{"formula": "bare Ru(0001)", "case": "reaction [C6H15O3Si]* + Ru(chd)(CO)3 → [C6H15O3Si]Ru(chd)(CO)2* + CO (Ru(chd)(CO)3 = tricarbonyl(1,3-cyclohexadiene)ruthenium) at a full inhibitor layer of trimethoxy(propyl)silane (bound by Si(nPr)(OMe)3 → SiC6H15O3* + ½ H2; 1.9 per nm²), 1.57 nm² cell, gas at 10 Pa", "xc": "transition-state theory on optB88-vdW//r2SCAN+rVV10", "remark": "not checked against measurements; with estimated vibrations", "log10 of the first-order rate constant for reaction of the adsorbed species, in s⁻¹, at 250 °C": -7.5}
{"formula": "amorphous In-Ga-Zn-O (In:Ga:Zn = 3:1:2)", "case": "In atom (bonded to 6 O; 3.95 Å from the defect) at an O vacancy holding one H (charge +1; as H on metal; the missing O was bonded to 2 In, 1 Ga and 1 Zn; nearest metals In at 2.0 Å, In at 2.2 Å, Ga at 2.3 Å, Zn at 2.9 Å and Ga at 3.3 Å)", "xc": "HSE06 on r2SCAN geometries", "remark": "such values missed their lab check, which had only other elements; a learned potential made the glass", "¹¹⁵In C_Q [MHz]": 246}
{"formula": "non-crystalline In-Zn oxide of metal composition In:Zn = 5:1", "case": "In atom (bonded to 6 O and 1 H; to 6 O without the defect; 2.02 Å from the defect) at interstitial H (charge -1; as H on metal; nearest metals In at 1.9 Å, In at 2.0 Å, In at 2.2 Å, In at 3.2 Å and Zn at 3.3 Å)", "xc": "LAK on r2SCAN geometries", "remark": "such values missed their lab check, which had only other elements; a learned potential made the glass; usually not the lowest form at this charge", "¹¹⁵In C_Q [MHz]": -91}
{"formula": "amorphous In-Ga-Zn-O (In:Ga:Zn = 5:1:6)", "case": "Zn atom (bonded to 4 O at 1.90 to 2.11 Å), defect-free, quenched sample 4", "xc": "r²SCAN", "remark": "such values missed their lab check; a learned potential made the glass", "C_Q(⁶⁷Zn) [MHz]": 28.8, "η (EFG)": 0.29}
{"formula": "MoO2Br2 adsorbed on Mo(110) precovered with 23.2 B per nm²", "case": "1.12 nm² cell", "xc": "rev-vdW-DF2", "remark": "this method missed its lab check on clean surfaces", "E_ads (negative if bound) [eV]": -0.53}
{"formula": "SiH(NMe2)3 adsorbed on bare Cu(111)", "case": "coverage 1.14 per nm², intact", "xc": "vdW-DF2", "remark": "the same calculation in r2SCAN+rVV10 missed its lab check", "adsorption energy E_ads (negative = exothermic) [eV]": -0.68}
{"formula": "adsorbate-free Co (0001) facet", "case": "surface Co atom (bonded to H and 9 Co, and to S of the adsorbate; 0.1 Å above the adsorbate-free surface's top heavy atom) beside the adsorbed product of the step EtSH → SEt* + H* (EtSH dissociates at a bond to H), coverage 1.19 per nm²", "xc": "RPBE ΔSCF on r2SCAN+rVV10 geometries", "remark": "its lab check passed, but had no case like this; the product may have lower forms; about the mean of a spin-split line", "XPS chemical shift of Co 2p3/2 from the substrate component [eV]": -0.10}
{"formula": "Al(CH3)2Cl adsorbed on the Al-terminated (110) surface of γ-TiAl", "xc": "detailed balance with unit sticking on r2SCAN+rVV10//rev-vdW-DF2", "remark": "the same calculation in rev-vdW-DF2 missed its lab check on binding energies; the slab's lower magnetic state isn't used", "log10(k_d/s⁻¹) for desorption at 200 °C": 2.8, "log10(k_d/s⁻¹) for desorption at 300 °C": 5.4, "log10(k_d/s⁻¹) for desorption at 400 °C": 7.2}